According to DFT (r2SCAN), PdCo3Ni3 in #160 has a ΔH_f of 0.06 eV per atom.

At the DFT (LDA) level, dimagnesium titanate (Mg2TiO4) in #139 (remark: doubtful: it includes the strain energy of another functional's geometry) shows a ΔH_f of -2.83 eV per atom. Experiment gives Mg2TiO4 (Fd-3m) a formation enthalpy of -2164 kJ/mol, or -3.2046 eV/atom (298 K).

According to DFT (PBEsol), lithium rubidium molybdate (RbLiMoO4) in #159 has a ΔH_f of -2.21 eV per atom.

At the r²SCAN+D3(BJ) level, SnMoS3Se in C2/m shows a ΔH_f of -0.42 eV per atom.

At the MACE-MPA-0+D3(BJ) (machine-learned potential) level, alpha-diboron trioxide in #152 shows a ΔH_f of -2.56 eV per atom. Measurements on it find a formation enthalpy of -1273.5 kJ/mol (hexagonal, 298 K).

According to DFT (LDA), Ca2Cu3AlGe4 in #115 (remark: doubtful: it includes the strain energy of another functional's geometry) has a ΔH_f of -0.44 eV per atom.

According to RPA@r²SCAN, BaInP in #194 (remark: doubtful: it includes the strain energy of another functional's geometry) has a ΔH_f of -0.57 eV per atom.

According to TM, antimonic oxide (Sb2O5) in #55 has a ΔH_f of -1.40 eV per atom. When Sb2O5 (C2/c) is measured, the formation enthalpy is -232 kcal/mol (298 K).

According to DFT (PBEsol), Ca3Mo2O7 in I4/mmm has a ΔH_f of -2.50 eV per atom.

According to DFT (LDA), ordered Ga0.25Al0.75As0.5P0.5 in #6 (remark: doubtful: it includes the strain energy of another functional's geometry) has a ΔH_f of -0.48 eV per atom.

At the MACE-MPA-0+D3(BJ) (machine-learned potential) level, ordered Cd0.6Zn0.4Se0.4Te0.6 in #160 shows a ΔH_f of -0.45 eV per atom.

At the SOGGA level, ordered PtSe1.2Te0.8 in #164 (remark: doubtful: it includes the strain energy of another functional's geometry) shows a ΔH_f of -0.38 eV per atom.

At the hybrid DFT (HSE06) level, ordered Cd0.8Zn0.2S0.2Te0.8 in #160 shows a ΔH_f of -0.61 eV per atom.

At the DFT (r2SCAN) level, Co4Zn3Sn in #139 shows a ΔH_f of 0.12 eV per atom.

According to hybrid DFT (HSE06), NbFeNi in #28 (remark: doubtful: it includes the strain energy of another functional's geometry) has a ΔH_f of -0.03 eV per atom.

According to LAK, Sc5RhAu4 in #123 (remark: doubtful: it includes the strain energy of another functional's geometry) has a ΔH_f of -0.81 eV per atom.

At the DFT (r2SCAN) level, USbSe in #129 shows a ΔH_f of -1.22 eV per atom.

At the r²SCAN+rVV10 level, BaLa2SnO6 in #123 (remark: doubtful: it includes the strain energy of another functional's geometry) shows a ΔH_f of -2.23 eV per atom.

According to MACE-MPA-0 (machine-learned potential), Y4Co2Sn5 in C2/m has a ΔH_f of -0.61 eV per atom.

At the TM level, Sb4TeSe3Br4 in #156 (remark: doubtful: it includes the strain energy of another functional's geometry) shows a ΔH_f of -0.50 eV per atom.

At the DFT (PBEsol) level, Cu2SrSnSe4 in #121 shows a ΔH_f of -0.63 eV per atom.

According to PET-OMat-S (machine-learned potential), CuPdAu7 in #162 has a ΔH_f of -0.04 eV per atom.

According to DFT (PBEsol), Rh4AuMg3 in #123 has a ΔH_f of -0.25 eV per atom.

According to PET-OMat-S (machine-learned potential), Cu7S5SeTe in #160 has a ΔH_f of -0.15 eV per atom.